| compound | symmetry | method | result |
|---|---|---|---|
| Mg₄IrPd₂ | No. 166 | r2SCAN | imaginary part of the interband dielectric function at 0.5 eV 66; imaginary part of the interband dielectric function at 0.75 eV 50; imaginary part of the interband dielectric function at 1 eV 32; imaginary part of the interband dielectric function at 1.25 eV 25; imaginary part of the interband dielectric function at 1.5 eV 23; imaginary part of the interband dielectric function at 2 eV 15 |
| BaPdZn2Ga | P4/mmm | r2SCAN | imaginary part of the interband dielectric function at 3 eV 11; imaginary part of the interband dielectric function at 5 eV 5.0 |
| Sc₄IrPd₂Sn | No. 166 | r2SCAN | imaginary part of the interband dielectric function at 0.5 eV 54; imaginary part of the interband dielectric function at 0.75 eV 63; imaginary part of the interband dielectric function at 1 eV 38; imaginary part of the interband dielectric function at 1.25 eV 23; imaginary part of the interband dielectric function at 1.5 eV 15; imaginary part of the interband dielectric function at 2 eV 11 |
| NiV₂Se₆ | No. 12 | r²SCAN+rVV10 | imaginary part of the interband dielectric function at 3 eV 14; imaginary part of the interband dielectric function at 5 eV 7.8 |
| YCuAu₄Ga₂ | No. 166 | r2SCAN | imaginary part of the interband dielectric function at 3 eV 8.7; imaginary part of the interband dielectric function at 5 eV 6.8 |
| Pd₂InGa₅ | No. 71 | r2SCAN | imaginary part of the interband dielectric function at 3 eV 12; imaginary part of the interband dielectric function at 5 eV 7.1 |
| Ti6Ge2Si | P-62m | r2SCAN | imaginary part of the interband dielectric function at 0.5 eV 46; imaginary part of the interband dielectric function at 0.75 eV 30; imaginary part of the interband dielectric function at 1 eV 35; imaginary part of the interband dielectric function at 1.25 eV 42; imaginary part of the interband dielectric function at 1.5 eV 33; imaginary part of the interband dielectric function at 2 eV 15 |
| Ca₂PdGa₆ | No. 12 | r2SCAN | imaginary part of the interband dielectric function at 0.5 eV 54; imaginary part of the interband dielectric function at 0.75 eV 53; imaginary part of the interband dielectric function at 1 eV 44; imaginary part of the interband dielectric function at 1.25 eV 39; imaginary part of the interband dielectric function at 1.5 eV 33; imaginary part of the interband dielectric function at 2 eV 27 |
| Ba₂MgNiIn₆ | No. 166 | r2SCAN | imaginary part of the interband dielectric function at 3 eV 11; imaginary part of the interband dielectric function at 5 eV 4.3 |
| SrPd2SnSi | P4/nmm | r2SCAN | imaginary part of the interband dielectric function at 0.5 eV 44; imaginary part of the interband dielectric function at 0.75 eV 48; imaginary part of the interband dielectric function at 1 eV 41; imaginary part of the interband dielectric function at 1.25 eV 29; imaginary part of the interband dielectric function at 1.5 eV 27; imaginary part of the interband dielectric function at 2 eV 10 |
| NbPd₄Ge | No. 15 | r2SCAN | imaginary part of the interband dielectric function at 0.5 eV 57; imaginary part of the interband dielectric function at 0.75 eV 41; imaginary part of the interband dielectric function at 1 eV 35; imaginary part of the interband dielectric function at 1.25 eV 35; imaginary part of the interband dielectric function at 1.5 eV 30; imaginary part of the interband dielectric function at 2 eV 26 |
| YMgPt₂Al₂ | No. 164 | r2SCAN | imaginary part of the interband dielectric function at 0.5 eV 78; imaginary part of the interband dielectric function at 0.75 eV 48; imaginary part of the interband dielectric function at 1 eV 28; imaginary part of the interband dielectric function at 1.25 eV 13; imaginary part of the interband dielectric function at 1.5 eV 11; imaginary part of the interband dielectric function at 2 eV 10 |
| Ba₆Ag₅Bi | No. 71 | r2SCAN | imaginary part of the interband dielectric function at 0.5 eV 36; imaginary part of the interband dielectric function at 0.75 eV 20; imaginary part of the interband dielectric function at 1 eV 13; imaginary part of the interband dielectric function at 1.25 eV 15; imaginary part of the interband dielectric function at 1.5 eV 13; imaginary part of the interband dielectric function at 2 eV 9.6 |
| Ba₂CaIn₃Sn₄ | No. 115 | r2SCAN | imaginary part of the interband dielectric function at 0.5 eV 45; imaginary part of the interband dielectric function at 0.75 eV 31; imaginary part of the interband dielectric function at 1 eV 21; imaginary part of the interband dielectric function at 1.25 eV 22; imaginary part of the interband dielectric function at 1.5 eV 24; imaginary part of the interband dielectric function at 2 eV 19 |
| CaHfRh | No. 129 | r2SCAN | imaginary part of the interband dielectric function at 3 eV 11; imaginary part of the interband dielectric function at 5 eV 7.1 |
| ErIr₂Si₂ | No. 139 | r2SCAN | imaginary part of the interband dielectric function at 3 eV 12; imaginary part of the interband dielectric function at 5 eV 8.8 |
| Y₃HfIr₄ | No. 123 | r2SCAN | imaginary part of the interband dielectric function at 0.5 eV 107; imaginary part of the interband dielectric function at 0.75 eV 58; imaginary part of the interband dielectric function at 1 eV 41; imaginary part of the interband dielectric function at 1.25 eV 28; imaginary part of the interband dielectric function at 1.5 eV 20; imaginary part of the interband dielectric function at 2 eV 12 |
| EuCdPb | No. 186 | r2SCAN | imaginary part of the interband dielectric function at 0.5 eV 19; imaginary part of the interband dielectric function at 0.75 eV 17; imaginary part of the interband dielectric function at 1 eV 17; imaginary part of the interband dielectric function at 1.25 eV 20; imaginary part of the interband dielectric function at 1.5 eV 19; imaginary part of the interband dielectric function at 2 eV 39 |
| Sc₆Mg₇ | No. 166 | r2SCAN | imaginary part of the interband dielectric function at 0.5 eV 92; imaginary part of the interband dielectric function at 0.75 eV 46; imaginary part of the interband dielectric function at 1 eV 20; imaginary part of the interband dielectric function at 1.25 eV 14; imaginary part of the interband dielectric function at 1.5 eV 13; imaginary part of the interband dielectric function at 2 eV 11 |
| NbPd₆Au | No. 123 | r2SCAN | imaginary part of the interband dielectric function at 3 eV 20; imaginary part of the interband dielectric function at 5 eV 6.4 |
| ZrTi | Pmma | r2SCAN | imaginary part of the interband dielectric function at 0.5 eV 44; imaginary part of the interband dielectric function at 0.75 eV 64; imaginary part of the interband dielectric function at 1 eV 49; imaginary part of the interband dielectric function at 1.25 eV 38; imaginary part of the interband dielectric function at 1.5 eV 30; imaginary part of the interband dielectric function at 2 eV 29 |
| Cu₄Zn₃Al | No. 139 | r2SCAN | imaginary part of the interband dielectric function at 0.5 eV 27; imaginary part of the interband dielectric function at 0.75 eV 5.4; imaginary part of the interband dielectric function at 1 eV 2.3; imaginary part of the interband dielectric function at 1.25 eV 1.3; imaginary part of the interband dielectric function at 1.5 eV 0.98; imaginary part of the interband dielectric function at 2 eV 2.9 |
| CaAuZnAl2 | Imm2 | r2SCAN | imaginary part of the interband dielectric function at 0.5 eV 38; imaginary part of the interband dielectric function at 0.75 eV 22; imaginary part of the interband dielectric function at 1 eV 20; imaginary part of the interband dielectric function at 1.25 eV 23; imaginary part of the interband dielectric function at 1.5 eV 20; imaginary part of the interband dielectric function at 2 eV 17 |
| ScAlGe₂ | No. 139 | r2SCAN | imaginary part of the interband dielectric function at 3 eV 22; imaginary part of the interband dielectric function at 5 eV 9.6 |